DFT results

compound & system & theory & remark & harmonic vibrational wavenumber ν̃ [cm^-1] \\
\hline
α-cristobalite SiO2(101) surface with 4.9 single silanol groups per nm² & band of the torsion of OH bonded to Si (mixed with the bend of MoH bonded to two N and O; the highest in wavenumber of 3 such; one mode per cell) at the reacting site after the step O-Mo(NMe2)3* → O-MoH(NMe2)2* + MeN=CH2 (earlier: Mo(NMe2)4 binds at O-H and loses NMe2 as HNMe2), cell area 1.6 nm² & GGA-PBEsol & such values missed their lab check in r2SCAN+rVV10; the product may have lower forms & 642 \\